Calculated properties

## LaNaPo2 (R-3m)
HSE results
computed least direct gap: 2.61 eV

## CaZrN2 (calcium zirconium nitride) (R-3m)
HSE results
computed least direct gap: 2.14 eV

## RbLaMo2O8 (rubidium lanthanum molybdenum oxide) (I-4)
HSE results
computed least direct gap: 4.98 eV

## Sr2SiSe4 (P21/m)
HSE results
computed least direct gap: 3.18 eV